DFT results

silicon nitride, recoiling N atom, beta-Si$_{3}$N$_{4}$, struck atom on a threefold rotation axis, 3 bonds to Si, box of 182 atoms at 0 K, initial kinetic energy 32.6 eV directed at approx. 3° to [11$\bar{2}$0], 22° from the vector to a bonded atom, N atom 4.8 Å ahead and 0.2 Å off the recoil line, single simulation by r2SCAN molecular dynamics -> number of N lattice sites left unoccupied 1, number of Si lattice sites left unoccupied 0.00, number of displaced atoms remaining (interstitial, off-site or antisite) 1, number of same-species replacements 1, final PKA displacement 2.4 angstrom